DFT results

DFT (PBEsol) predicts that oxygen-site nitrogen (N<sub>O</sub>) in AlNbO<sub>4</sub> [F-43m] (1 in 16) (remark: doubtful: differences from other cells or methods may come from unequal k-meshes, smearings or other settings) has a maximum local spin moment of 0.586 μB. r2SCAN meta-GGA predicts that a neutral vacant molybdenum site (Va<sub>Mo</sub>) in MoPt<sub>7</sub> [I4/mmm] (40-atom cell) has a mean outward relaxation of the nearest neighbours around the defect of -0.015 Å and a maximum host-atom displacement of 0.029 Å. r2SCAN meta-GGA gives Zr6AlCrO2 [Amm2] a cell volume per atom of 16.9 Å^3/atom. HSE06 hybrid DFT gives the (100) surface plane of Au<sub>2</sub>InLu<sub>2</sub> [P4/mbm] (11.6 Å film) (remark: doubtful: it includes the strain energy of another functional's geometry) a surface energy σ of 1.39 J/m².